First-principles data

| formula | functional | Δ_rH(298 K) [kJ/mol] |
|---|---|---|
| homogeneous gas-phase protolytic reaction between SiF2I2 and HI producing SiFI3 and HF | CCSD(T)//ωB97X-D3(BJ) | 67.9 |